Calculated properties

compound  space group  system  theory  T_s (first symmetry-changing transition of the MD-averaged structure, DFT-corrected ML potential) [K]
hexagonal barium aluminate  P6₃22, #182  temperature: 1200  PET-MAD corrected by r²SCAN, by heating in classical dynamics  188